free-standing (101) slab of tetragonal (P42/nmc) HfO2 with 6 cation layers, indexed on a 3.6 × 3.6 × 5.2 Å cell, bare, doped with 1 Ta for Hf and 1 N for O per 45 Å² cell, dopants in the second cation layer by one-shot HSE06 on r2SCAN+rVV10 orbitals and geometries (remark: the same calculation in r2SCAN+rVV10 missed its lab check; includes the doped film's leaving its phase; the doped film is only metastable with the dopants in the middle) => segregation energy from the film's middle (negative if favorable) -1.318 eV per Ta